{"compound": "SnGa2Ni9", "space_group": "P4/mmm", "method": "r2SCAN", "net spin moment with SOC [μB per formula unit]": 2.32}
{"compound": "In2IrBa8", "space_group": "C2/m", "method": "r2SCAN", "net spin moment with SOC [μB per formula unit]": 1.91}